DFT results

[r²SCAN ΔSCF on r²SCAN+rVV10 geometries] hydroxylated monoclinic HfO2(-111), with 2.3 terminal OH, 2.3 bridging OH and 2.3 H2O per nm², O atom (bonded to C; accepting 2 H bonds from O) of intact adsorbed hexafluoroacetylacetone (enol), coverage 0.76 per nm² (remark: its lab check passed, but had no case like this; at best metastable, as a reacted form is lower; a bond of the surface opens): E_B(O 1s) (adsorbate-free surface E_vac = 0, calibrated to one experimental line) = 536.37 eV, oxygen 1s core-electron binding energy shift (ΔCEBE) from the same level in the substrate = 1.63 eV, initial-state contribution to the O 1s core-level shift relative to the substrate peak = 0.76 eV, O 1s core-level shift from the substrate line (final-state part only) = 0.87 eV